Simulation summary

Q: What does r²SCAN+rVV10 give for the band of the antisymmetric C-H stretch of CH3 bonded to C (the lower in wavenumber of 2 such; one mode per cell) at the reacting site after the step O-MoCl4* + BEt3 → O-MoEtCl3* + BEt2Cl (earlier: MoCl5 binds at O-H and loses Cl as HCl) on α-cristobalite SiO2(101) with a single-silanol density of 4.9 nm⁻² (1.6 nm² cell) (remark: not checked against measurements; the product may have lower forms)?
A: The infrared intensity (per cell, field normal to the surface) is 0.2 km/mol.

Q: What does GGA-PBEsol give for the band of the symmetric Si-Cl stretch of Cl bonded to Si (mixed with the Si-Si stretch of Si bonded to three Cl and Si; motion of the slab's own bonds; one mode per cell) at the reacting site after the step SiCl2(g) + Cl* → SiCl3* (at a surface Si atom) on Cl-covered Si(001)-2×1 (2.4 nm² cell) (remark: not checked against measurements; the product may have lower forms; less sure, as it couples to atoms that were held; rough, from few k-points)?
A: The infrared intensity (per cell, summed over both in-plane directions) is 3.3 km/mol.

Task: estimate the GGA-PBEsol result for the band of the antisymmetric Si-N stretch of NH bonded to two Si (mixed with the bend of NH bonded to two Si; 9 modes per cell) on β-Si3N4(0001) with 6.0 Cl and 6.0 NH per nm² (1.5 nm² cell) (remark: not checked against measurements).
Answer: infrared intensity (per cell, field normal to the surface) 8.6 km/mol